When Co1 Mn4 Ta5 (#123) is calculated with PET-OMat-S (machine-learned potential), the lowest optical phonon at the zone centre (negative if imaginary) is 49.77 cm⁻¹.